When NaNiSO4F (C2/c) is calculated with DFT (PBEsol) (remark: not the ground state), the theoretical highest occupied to lowest unoccupied eigenvalue gap is 0.980 eV.
We ran HSE06 hybrid DFT on a neutral niobium vacancy defect (site 2 of 2) in TaNbP2 (tantalum niobium phosphide) (Pc) (supercell of 32 atoms) and found that its theoretical highest occupied to lowest unoccupied eigenvalue gap is 0.000 eV.
We ran HSEsol on an ultrathin sheet of HfTi2Te6 (hafnium titanium telluride) and found that its theoretical highest occupied to lowest unoccupied eigenvalue gap is 0.000 eV.
We ran WC on substitutional indium on the cadmium site (next to 2 S, 1 Se and 1 Te) in Cd6S4SeTe (P1) (substituted fraction x = 1/12) and found that its theoretical highest occupied to lowest unoccupied eigenvalue gap is 0.000 eV.
When a neutral gallium vacancy defect (site 6 of 6) in Ga6AlAs6Sb (R3m) (supercell of 42 atoms) is calculated with HSE06 hybrid DFT, the theoretical highest occupied to lowest unoccupied eigenvalue gap is 0.000 eV.
When substitutional rhenium on the platinum site (site 2 of 3) in platinum(II) sulfide (P42/m) (substituted fraction x = 1/16) is calculated with r2SCAN meta-GGA, the theoretical highest occupied to lowest unoccupied eigenvalue gap is 0.000 eV.
We ran DFT-LDA on Pt7SbS8 (P1) (middle pair) and found that its theoretical highest occupied to lowest unoccupied eigenvalue gap is 0.000 eV.
When substitutional scandium on the niobium site (site 1 of 2) in beta-bismuth niobate (substituted fraction x = 1/4) is calculated with HSE03, the theoretical highest occupied to lowest unoccupied eigenvalue gap is 1.685 eV.